Simulation summary

According to SOGGA, Sr2NiH5 (100) (I4mm, #107) (7.8 Å thick layer) (remark: doubtful: it includes the strain energy of another functional's geometry) has a surface energy of 0.76 J m⁻². At the r2SCAN level, Pt8Al (100) (I4/mmm, #139) (8.3 Å thick layer) shows an average nearest-neighbor distance of 2.670 Å, a film thickness (nucleus to nucleus) of 6.794 Å and a minimum nearest-neighbour distance of 2.629 Å. According to HISS, a (010)-cut slab of ordered Mg0.2Cd0.2Zn0.6Te (slab thickness of about 9 Å, indexed in the ordered cell, Te atoms nearest the surface replaced with S) has a calculated minimum direct band gap of 2.751 eV. According to PBEsol, TiTa6Nb2 (11-20) (P-3m1, #164) (9.2 Å thick layer) has a surface energy of 2.46 J m⁻². At the HISS+SOC level, Na2SrO2 (11-20) (P-3m1, #164) (5.6 Å thick layer) shows a calculated minimum direct band gap of 3.258 eV. At the MACE-MPA-0 (machine-learned potential) level, a neutral Mg vacancy (site 2 of 2) in Mg2Cd3ZnTe6 (Cm, #8) (36-site supercell, all Δμ = 0 relative to the elemental phases) shows a ΔE_f of 2.12 eV. According to r2SCAN, a neutral Mn-on-Zn antisite in ZnMnSiO5 (P-1) (32-atom cell) (remark: not the ground state) has a net μ_spin per cell of 17 μB and a largest local spin magnetic moment μ_spin of 4.171 μB. According to r2SCAN+rVV10, Y6PSe3S2 (010) (C2/m, #12) (17.7 Å thick layer) has a surface energy of 1.21 J m⁻². At the r2SCAN+SOC level, a neutral As vacancy (site 3 of 3) in Ga7As6Sb (I-4m2, #119) (28-atom host supercell) shows a calculated gap between the highest occupied and lowest unoccupied levels of 0.000 eV. According to r2SCAN, HfTa4VC4 (R-3m, #166) has an electronic DOS in a window of about ±0.4 eV centered on the Fermi energy of 0.318 states/eV per atom. According to HSE06, LaThPt4Si4 (Cmmm, #65) has an electronic DOS in a window of about ±0.4 eV centered on the Fermi energy of 0.412 states/eV per atom. According to r2SCAN, Ga substituting for Ge in Ba4GeP (Fddd) (1 in 4) has an electronic DOS in a window of about ±0.4 eV centered on the Fermi energy of 0.595 states/eV per atom. At the PBEsol level, Ca2Sn2AsP (P4mm) shows an electronic DOS in a window of about ±0.2 eV centered on the Fermi energy of 0.230 states/eV per atom, a G_H of 27.88 GPa, a Hill-averaged Young's modulus of 70.19 GPa, a stiffness matrix element C11 of 83.07 GPa, a stiffness matrix element C12 of 53.89 GPa and a stiffness matrix element C13 of 15.09 GPa. At the PBEsol level, a substitutional Ru impurity at the Ta site in LiBa3Ta2O9 (P-3m1, #164) (sublattice concentration 1/6) shows a substitution energy E_sub of 5.14 eV. According to LDA, TaMn2Ge (110) (Fm-3m, #225) (10.4 Å thick layer) has an electronic DOS in a window of about ±0.2 eV centered on the Fermi energy of 0.867 states/eV per atom, a spin polarization around the Fermi energy of -38.08 % and a largest local spin magnetic moment μ_spin of 2.730 μB. At the PET-OMat-S (machine-learned potential) level, Ru4IrRh3Co6 (Pm, #6) shows an E_f of 0.10 eV atom⁻¹.